First-principles data

[LDA] wurtzite AlN with Sc on 25% of the cation sites, with the dopants filling adjacent basal planes in turn, stress-free, Al36Sc12N48 cell, lowest unconstrained path found for polarization reversal in 48 formula units (remark: not checked against measurements): barrier height for polarization switching = 69.8 meV per formula unit
[RPBE//rev-vdW-DF2] surface reaction RhO(acac)(ads) → Rh(acac)(ads) + O(ads) on Rh(111), acac: acetylacetonate (remark: this method puts whole depositions too far uphill): reaction energy for separately adsorbed reactants and products = 0.20 eV
[ωB97M-V/SMD//B3LYP-D4] aqueous SiH(GeH3)(SiH3)-GeH3, before any attack on the bond shown by the dash: Wiberg index of the scissile Si–Ge bond to the leaving group = 0.99, intrinsic atomic orbital partial charge on the central silicon atom = 0.09 e, partial charge on the leaving germanium from intrinsic atomic orbital analysis = 0.25 e, orbital energy of the HOMO = -9.526 eV, LUMO level (possibly a diffuse orbital) = 1.182 eV
[rev-vdW-DF2//r2SCAN+rVV10] clean Cu(110) surface after uptake of 5.6 S atoms/nm², reaction H2S(g) → S(surface) + H2(g), surface area of 0.72 nm² per cell (remark: r2SCAN+rVV10 missed its lab check): ΔEr averaged over coverage from 0 to this value = -1.63 eV
[r2SCAN+rVV10] a shorted capacitor of polar (Pca21) Hf0.5Zr0.5O2 (001) between Ti-ended TiN(111) electrodes, 8 cation planes thick, ordered alloy, rock-salt TiN strained to fit the film, abrupt single-domain model, polarization counted from cubic fluorite, polarized from bottom to top, with one O vacancy between cation planes 7 and 8 from the bottom, on a site that is threefold in the bulk, one per 79 Å², neutral cell, planes counted from the interface that the polarization points away from (remark: not checked against measurements; the film became distorted at an interface): shift of the local bands in cation layer 1 caused by the defect, measured from the Fermi energy = 0.00 eV, shift of the local bands in cation layer 2 caused by the defect, measured from the Fermi energy = 0.03 eV, shift of the local bands in cation layer 3 caused by the defect, measured from the Fermi energy = 0.05 eV, shift of the local bands in cation layer 4 caused by the defect, measured from the Fermi energy = 0.07 eV, shift of the local bands in cation layer 5 caused by the defect, measured from the Fermi energy = 0.08 eV, shift of the local bands in cation layer 6 caused by the defect, measured from the Fermi energy = 0.08 eV
[BEEF-vdW on rescaled rev-vdW-DF2 geometries] Ni in place of one Si atom in the top plane of the Si-terminated MnP-type RhSi(011) surface, axes b < a < c (remark: the same calculation in rev-vdW-DF2 missed its lab check on pure metals): substitutional formation energy referenced to ferromagnetic solid Ni and to solid Si = 2.03 eV, ΔE_seg (this site minus the equivalent site at 4.2 Å depth) = -0.49 eV
[transition-state theory on r2SCAN+rVV10] α-cristobalite SiO₂(101) with 2.4 -OSi(CH3)3 nm⁻² and 2.4 OH nm⁻², etch step (*O)Si(CH3)3 + SF4(g) → (*O)SiF(CH3)2 + CH3(SF3)(g) (SF4 replacing CH3), surface area of 1.63 nm² per cell (remark: this method missed its lab check on barriers; a lower path may exist): lg(r/s⁻¹) per free surface site at 25 °C, starting from the gas at a pressure of 1 Torr = -30.4, lg(r/s⁻¹) per free surface site at 250 °C, starting from the gas at a pressure of 1 Torr = -17.1, lg(r/s⁻¹) per free surface site at 600 °C, starting from the gas at a pressure of 1 Torr = -9.9, log10 of the surface reaction rate constant in s⁻¹ at 25 °C, from the adsorbed state = -23.9, log10 of the surface reaction rate constant in s⁻¹ at 250 °C, from the adsorbed state = -8.6, log10 of the surface reaction rate constant in s⁻¹ at 600 °C, from the adsorbed state = -0.5
[RPBE on r2SCAN geometries] fluorinated monoclinic ZrO2(001), with 7.5 bridging F per nm², recoil ejection of O from the surface, outward normal impulse on the oxygen atom, bound to the surface via 2 zirconium neighbors and recessed 0.22 Å from the highest atom, 1.07 nm² simulation cell at 0 K (remark: not checked against measurements): vertical dissociation energy for removing a neutral oxygen atom at fixed geometry = 8.84 eV
[DD-r2SCAN] zinc blende Si₀.₅Ge₀.₅, Ga_{Si}–Sb_{Si} complex, alloy with ordered site occupancies, energetically preferred defect structure taken separately for each charge (remark: not checked against measurements): relaxation volume of the defect with charge 0 = 16.1 Å³, (dE_f/dε_∥)_min over orientations, (001) biaxial strain, tension positive, q = 0 = -115 meV/%, (dE_f/dε_∥)_max over orientations, (001) biaxial strain, tension positive, q = 0 = -111 meV/%, strain derivative of the defect formation energy for uniaxial stress along [110] (tensile strain positive), charge state 0, minimum over defect orientations = -55 meV/%, dE_f/dε for uniaxial stress ∥ [110] (ε > 0 in tension, q = 0, max. over orientations) = -53 meV/%
[ωB97M-V/SMD//B3LYP-D4] fifth intermediate in the aqueous cleavage of the Si-O bond of Si(NH2)3-OSiH3 (a cluster model of silicon oxynitride) by HF with H3O⁺, 3 further explicit waters, etchant at 1 mol/L, its parts already together, associative path; at this point: adduct: Wiberg index of the scissile Si–O bond to the leaving group = 0.39, intrinsic atomic orbital partial charge on the central silicon atom = 1.80 e, partial charge on the leaving oxygen from intrinsic atomic orbital analysis = -0.84 e, Si-F Wiberg bond order (new bond) = 0.49
[HSE06-D3(BJ)//r2SCAN+rVV10] non-crystalline Ta₂O₅ with 4.7 surface OH groups per square nanometer, MoCl5 adsorbed on a full inhibitor layer of butylphosphonic acid (bound by BuPO3H2 + OH* → PC4H10O3* + H2O; 4.7 per nm²), A = 1.27 nm² per cell (remark: not checked against measurements; one patch of a glass that a learned potential made; the slab has a lower form): molecular ΔE_ads (negative for binding) = -0.71 eV
[HSE06] Gd-doped monoclinic Hf₀.₅Zr₀.₅O₂ (P21/c) with Gd on 12.5% of cation sites and charge-compensating vacancies on 3.12% of O sites, cell and ions relaxed to zero stress, single Hf₁₄Zr₁₄Gd₄O₆₂ SQS cell (remark: not checked against measurements; 4f levels left out): calculated E_gap (counting any defect levels) = 5.25 eV
[DD-PBE0 on HSE06 geometries] wurtzite ZnO (space group P63mc), As on O's site, charge +1, spin 1, about C1 symmetry, nucleus: O with 4 Zn at 1.94 to 1.99 Å, 3.3 Å from the atom with the most spin: ¹⁷O Fermi contact term = -12.2 MHz, anisotropic ¹⁷O hyperfine coupling constant b (A∥ = a + 2b) = -5.14 MHz, ¹⁷O CQ = -0.79 MHz, Voronoi spin population of the atom = 0.063 electrons
[RPBE on rescaled r2SCAN geometries] iridium (space group Fm-3m), unsupported (100) film with a thickness of 1.16 nm, made, slab of 6 atomic layers, ordered H adlayer (6.7 atoms/nm²) on the top surface, 300 K, transport along [011] (remark: not checked against measurements): ballistic conductance per unit width G/W = 20.4 G₀/nm, ballistic conductance per unit area = 1.36 ×10¹⁵ S/m², ballistic conductance per unit area relative to bulk = 0.682, conductivity normalised by its bulk value at the same constant τ = 0.496, ballistic conductance normalized to the clean-film value in the same crystallographic direction = 0.809
[transition-state theory on r2SCAN+rVV10] hydrogen-passivated (2×1) reconstruction of the silicon (001) surface, outside the reaction site, reaction SiH3CH3(g) → SiH3* + CH3* (dissociative adsorption) at the two atoms of one dimer (bare Si and bare Si), A = 2.36 nm² per surface cell (remark: this method missed its lab check on barriers): log rate (base 10, s⁻¹ per free site) with the gas at 1 Torr as the initial state, at 400 °C = -4.2, log rate (base 10, s⁻¹ per free site) with the gas at 1 Torr as the initial state, at 600 °C = -2.7, log rate (base 10, s⁻¹ per free site) with the gas at 1 Torr as the initial state, at 800 °C = -1.7, log rate (base 10, s⁻¹ per free site) with the gas at 1 Torr as the initial state, at 1000 °C = -1.0, log10 of the surface reaction rate constant in s⁻¹, starting from the adsorbed state, at 400 °C = 3.3, log10 of the surface reaction rate constant in s⁻¹, starting from the adsorbed state, at 600 °C = 5.4
[r2SCAN] AlN (space group P63mc), wurtzite structure, in uniaxial strain normal to (10-10), lateral lattice held (remark: on a coarse k-mesh that may miss the band edges): Eg at the highest stress reached with r2SCAN = 2.95 eV